1. N on O's site near the interface of amorphous SiO2 on amorphous InGaZnO4, 5.5 Å into the amorphous SiO2 from interface 1, at a site bonded to 2 Si: HSE06 (remark: one site in one model) total spin magnetization in charge state 0 1 μB, length of the shortest bond formed by the N atom, with Si, charge state 0 1.691 Å, IAO partial charge on N (charge state 0) -0.79 e, highest Hirshfeld atomic spin density, on N, q = 0 0.76 μB
2. silicon vacancy close to the Si(001)/Si₃N₄ interface, 3.8 Å deep on the Si side of interface 1, 4 Si bonds at the site: HSE06 (remark: one site in one model; the defect moves or rebonds away from this site) total spin magnetization in charge state -2 0.00 μB, smallest Si-Si interatomic distance across the vacant site (charge state -2) 2.37 Å
3. V_O+N near the interface of Al₂O₃ and As-terminated In₀.₅Ga₀.₅As(001), 1.0 Å into amorphous Al₂O₃ from interface 1, the upper As-terminated In₀.₅Ga₀.₅As(001) face against Al₂O₃: HSE06 (remark: one site in one model) total spin magnetization in charge state +1 0.00 μB, length of the shortest bond formed by the N atom, with Al, charge state +1 1.886 Å, IAO partial charge on N (charge state +1) -1.01 e
4. single Zn atom inserted into the a-Si:H network at 10 at.% H, charge state +2, averaged over the lowest-energy site in each cell: r²SCAN (remark: a learned potential made the glass; charge or spin leaves the guest in some cells) total spin moment M_tot 0.0 μB
5. interstitial O near the interface of amorphous HfO2 on amorphous InGaZnO4, 5.5 Å into the amorphous HfO2 from interface 2, bonded to 2 Hf + 1 O at charge +2, bonded to 3 Hf at charge -2: HSE06 (remark: one site in one model; the defect moves or rebonds away from this site) total spin magnetization in charge state 0 0.00 μB, length of the shortest bond formed by the O atom, with Hf, charge state 0 2.061 Å, IAO partial charge on O (charge state 0) -0.75 e
6. nitrogen vacancy near the HfO₂/GaN(0001) interface, 1.5 Å deep in GaN from interface 1, the Ga-polar (0001) face of GaN in contact with HfO₂, 4-fold Ga coordinated: HSE06 (remark: one site in one model; the defect moves or rebonds away from this site) total spin magnetization in charge state +1 0.00 μB, smallest Ga-Ga interatomic distance across the vacant site (charge state +1) 3.23 Å
7. Ga vacancy plus 3 H near the interface of Al₂O₃ on GaN(0001), 0.8 Å deep in GaN, interface 1, Ga-face (0001) GaN/Al₂O₃: HSE06 (remark: one site in one model) total spin magnetization in charge state +2 0.00 μB
8. Al_Si defect near the interface of SiO₂ with the polar faces of Al₀.₂₅Ga₀.₇₅N, N-face (0001̄) Al₀.₂₅Ga₀.₇₅N/a-SiO₂ interface 2, site 5.7 Å into the SiO₂, bonded to 4 O: HSE06 (remark: one site in one model) total spin magnetization in charge state -1 0.00 μB, length of the shortest bond formed by the Al atom, with O, charge state -1 1.733 Å, IAO partial charge on Al (charge state -1) 1.39 e
9. Si on N's site with added H near the interface of Si3N4 on the polar faces of GaN, 3.9 Å deep in GaN, interface 1, Ga-face (0001) GaN/Si₃N₄: HSE06 (remark: one site in one model; its depth differs with its charge) total spin magnetization in charge state +2 0.00 μB
10. C on O's site with added H near the interface of amorphous Al2O3 on β-Ga2O3(-201), 3.4 Å into the β-Ga2O3 from interface 1: HSE06 (remark: one site in one model; the passivant doesn't stay bonded at the defect) total spin magnetization in charge state +5 0.00 μB
11. near-interface V_O–N complex for HfO₂/SiO₂ on Si(001), d = 0.1 Å from interface 1 (upper Si(001)/a-SiO₂ interface) into amorphous SiO₂: HSE06 (remark: one site in one model) total spin magnetization in charge state 0 1 μB, length of the shortest bond formed by the N atom, with Si, charge state 0 1.723 Å, IAO partial charge on N (charge state 0) -1.05 e, highest Hirshfeld atomic spin density, on Si, q = 0 0.44 μB
12. an O vacancy near the interface of orthorhombic HfO2(100) on amorphous SiO2, 5.7 Å into the orthorhombic HfO2 from interface 2, at a site bonded to 3 Hf: HSE06 (remark: one site in one model) total spin magnetization in charge state -2 0.00 μB, smallest Hf-Hf interatomic distance across the vacant site (charge state -2) 3.26 Å
13. regular O atom (as a self-trapping site) near the interface of amorphous HfO2 on amorphous In3GaZn2O8, z = 1.3 Å into a-In₃GaZn₂O₈ (z = 0 at interface 1), bonding neighbors: 1 Hf, 2 In: HSE06 (remark: one site in one model) total spin magnetization in charge state +1 1 μB, highest Hirshfeld atomic spin density, on O, q = +1 0.56 μB
14. As vacancy near the interface of pseudomorphic In₀.₅Al₀.₅As on In₀.₅Ga₀.₅As(001), In₀.₅Ga₀.₅As side of interface 2, d = 9.5 Å, NN = 2 Ga + 2 In: HSE06 (remark: one site in one model; the defect moves or rebonds away from this site) total spin magnetization in charge state -3 0.00 μB, shortest Ga-In distance across the vacancy in charge state -3 2.66 Å
15. C interstitial near the polar-face interfaces of SiO₂ on 4H-SiC, model 3, Si-face (0001) 4H-SiC/a-SiO₂ interface 1, 1.3 Å on the SiO₂ side, bonded to 1 O + 1 Si in the +2 state and to 1 O + 2 Si in the -2 state: HSE06 (remark: one site in one model) total spin magnetization in charge state +2 0.00 μB, length of the shortest bond formed by the C atom, with O, charge state +2 1.110 Å, IAO partial charge on C (charge state +2) 0.32 e
16. an O vacancy with added 2 H near the interface of SiO2 on Si0.5Ge0.5(001) strained to Si, 0.3 Å into the Si0.5Ge0.5 from interface 1: HSE06 (remark: one site in one model) total spin magnetization in charge state +2 0.00 μB
17. interstitial H near the a-HfO₂/a-Al₂O₃ interface, z = 1.1 Å into a-Al₂O₃ (z = 0 at interface 1), nearest bonded atoms 1 O at q = +1, 1 Al and 1 Hf at q = -1: HSE06 (remark: one site in one model) total spin magnetization in charge state 0 1 μB, IAO partial charge on H (charge state 0) 0.05 e, highest Hirshfeld atomic spin density, on H, q = 0 0.60 μB
18. •As≡Ga2Al dangling bond with an added F, near the Al₂O₃/GaAs(001) interface with As termination, interface 2: GaAs(001)/Al₂O₃, lower GaAs face, As termination, 1.0 Å into GaAs: HSE06 (remark: one site in one model; the passivant also bonds to other atoms) total spin magnetization in charge state 0 0.00 μB, length of the shortest bond formed by the F atom, with Al, charge state 0 1.858 Å, IAO partial charge on F (charge state 0) -0.46 e
19. Si dangling bond backed by O_2Ge in the interface region of SiO₂ on the Ge(001) substrate, 1.1 angstroms inside the SiO₂ (amorphous) from interface 2: HSE06 (remark: one site in one model) total spin magnetization in charge state 0 1 μB, length of the shortest bond formed by the Si atom, with O, charge state 0 1.607 Å, IAO partial charge on Si (charge state 0) 1.03 e, highest Hirshfeld atomic spin density, on Si, q = 0 0.53 μB
20. defect complex of N_O and H near the interface of amorphous Al₂O₃ on amorphous InGa₃Zn₂O₈, 0.2 angstroms inside the InGa₃Zn₂O₈ (amorphous) from interface 1: HSE06 (remark: one site in one model; the passivant doesn't stay bonded at the defect) total spin magnetization in charge state +4 2 μB, highest Hirshfeld atomic spin density, on N, q = +4 0.86 μB
21. O vacancy plus added NH near the interface between amorphous Al₂O₃ and the amorphous SiO₂ beneath it, 0.6 angstroms inside the Al₂O₃ (amorphous) from interface 1: HSE06 (remark: one site in one model) total spin magnetization in charge state +1 1 μB, highest Hirshfeld atomic spin density, on N, q = +1 0.74 μB
22. Si on Ga's site with added H near the interface of Al2O3 on Al0.25Ga0.75N(0001), 3.4 Å deep in Al₀.₂₅Ga₀.₇₅N, interface 1, Ga-face (0001) Al₀.₂₅Ga₀.₇₅N/Al₂O₃: HSE06 (remark: one site in one model; the passivant doesn't stay bonded at the defect) total spin magnetization in charge state +2 0.00 μB
23. interstitial O near the a-HfO₂/a-InGa₃Zn₂O₈ interface, 6.3 Å into the amorphous InGa3Zn2O8 from interface 1, bonded to 1 Ga + 1 O at charge +1, bonded to 1 Ga + 1 In + 2 Zn at charge -2: HSE06 (remark: one site in one model) total spin magnetization in charge state 0 0.00 μB, d(O–O), shortest bond of the O atom, q = 0 1.441 Å, IAO partial charge on O (charge state 0) -0.54 e
24. Pb_Ga point defect in suspended monolayer GaS: HSE06 (remark: such sites, shapes and spins missed their lab check) total magnetic moment (spin only) in charge state -1 0.0 μB, nearest-neighbor Pb–S distance in charge state -1 2.74 Å, Bader net charge on lead in charge state -1 0.82 e
25. O atom in an interstitial position near the boundary between orthorhombic Hf₀.₅Zr₀.₅O₂(100) and amorphous SiO₂, 5.6 Å into the orthorhombic Hf0.5Zr0.5O2 from interface 2, bonded to 2 Hf + 1 O at charge 0, bonded to 2 Hf + 1 Zr at charge -2: HSE06 (remark: one site in one model) total spin magnetization in charge state -2 0.00 μB, length of the shortest bond formed by the O atom, with Hf, charge state -2 2.064 Å, IAO partial charge on O (charge state -2) -0.75 e
26. C_Si–H complex near the Si(001)/Si₄O₅N₂ interface, Si side of interface 1, d = 3.5 Å: HSE06 (remark: one site in one model) total spin magnetization in charge state +1 0.00 μB
27. H interstitial near the Ge(001) interface with GeO₂, 5.0 Å from interface 1 in a-GeO₂, bonded to 1 O for q = +1 and to 1 O for q = -1: HSE06 (remark: one site in one model; its depth differs with its charge) total spin magnetization in charge state +1 0.00 μB, length of the shortest bond formed by the H atom, with O, charge state +1 0.984 Å, IAO partial charge on H (charge state +1) 0.43 e
28. one Si atom on free-standing graphene with a six-atom hole (one ring) whose 6 rim atoms are replaced by O, at its deepest site: r²SCAN+rVV10 (remark: bonds of the sheet break open) net spin magnetic moment μs 0.00 μB
29. V_In + 2H near the interface of a-Al₂O₃ on bixbyite In₂O₃(001), in the bixbyite In₂O₃ region, d = 3.7 Å from interface 1: HSE06 (remark: one site in one model) total spin magnetization in charge state -1 0.00 μB
30. In on As's site near the interface of HfO2 on In-terminated InAs(001), 1.1 Å into the InAs from interface 2, the lower cation-terminated (001) face of InAs against HfO2, at a site bonded to 4 In: HSE06 (remark: one site in one model) total spin magnetization in charge state +2 0.00 μB, length of the shortest bond formed by the In atom, with O, charge state +2 2.113 Å, IAO partial charge on In (charge state +2) 0.50 e
31. one P atom on free-standing monolayer h-BN with a four-atom hole (one N and its three neighbours), where it lands: rev-vdW-DF2 on r²SCAN+rVV10 geometries (remark: bonds of the sheet break open) net spin magnetic moment μs 1 μB, largest counter-aligned local moment, magnitude within its PAW sphere 0.08 μB, largest on-site moment in the PAW sphere, magnitude 0.34 μB
32. one Br atom on free-standing monolayer 1H-WSe2 with two Se vacancies, one in each face and as close as they can be, at the transition state for passing through: rev-vdW-DF2 on r²SCAN+rVV10 geometries (remark: bonds of the sheet break open; new bonds form within the sheet; an electronic state is unsure) net spin magnetic moment μs 1 μB